Calculated properties

Compound; Functional; Remark; Result
TiI4* + AlCl2* → AlCl2I* + TiI3* on Al3Ti(110) (Al termination); rev-vdW-DF2; -; "length of the breaking Ti-I bond in the transition state 3.02 angstrom; I···Al distance in the TS geometry (bond making) 2.95 angstrom; abs(ν_imag) at the TS, rigid slab 20 cm-1; net atomic Bader charges summed over the adsorbate in the transition state -1.99 e; zero-point energy correction to the forward activation energy -0.01 eV"
surface step TiI4* + SiH3* → TiI3* + SiH3I* on the Si/Ti-terminated (0001) face of Ti5Si3; rev-vdW-DF2; the program warned about an electronic state; "length of the breaking Ti-I bond in the transition state 4.39 angstrom; I···Si distance in the TS geometry (bond making) 2.61 angstrom; abs(ν_imag) at the TS, rigid slab 31 cm-1; net atomic Bader charges summed over the adsorbate in the transition state -1.35 e; zero-point energy correction to the forward activation energy 0.00 eV"